1. Na₄SnO₄ (P-1, No. 2), point defect V(Sn)×, relative to the pure elements, supercell of 36 atoms: RPBE (remark: doubtful: it includes the strain energy of another functional's geometry) formation energy 8.6 eV
2. Sc₃AlN₄ (R-3m, No. 166), point defect V(N)× (next to 3 Al and 3 Sc), relative to the pure elements, supercell of 32 atoms: PET-OMat-S (machine-learned potential) formation energy 3.4 eV
3. WMoTe₄ (P-6m2, No. 187), point defect V(W)×, relative to the pure elements, supercell of 24 atoms: vdW-DF (remark: doubtful: it includes the strain energy of another functional's geometry) formation energy 1.7 eV
4. Hf₂Si (I4/mcm, No. 140), point defect Hᵢ×, Si-rich limit, 24-atom supercell: RPBE (remark: doubtful: it includes the strain energy of another functional's geometry) formation energy -0.5 eV
5. tetragonal SnO, point defect Hᵢ×, Sn-rich limit, 32-atom supercell: vdW-DF-C09 (remark: doubtful: it includes the strain energy of another functional's geometry) formation energy 1.2 eV
6. defect chalcopyrite CdGa₂Te₄, point defect Te(Ga)× (site 2 of 2), relative to the pure elements, supercell of 35 atoms: r2SCAN (remark: doubtful: it includes the strain energy of another functional's geometry) formation energy 2.7 eV
7. W₂S₃Te (P3m1, No. 156), point defect V(W)× (next to 3 S and 3 Te), relative to the pure elements, supercell of 24 atoms: PET-MAD-S 1.6+D3(BJ) (machine-learned potential) formation energy 2.6 eV
8. 2H-WS2 (P63/mmc), neutral W vacancy, 24-atom cell, S-rich: PBE (remark: doubtful: it includes the strain energy of another functional's geometry) formation energy 3.5 eV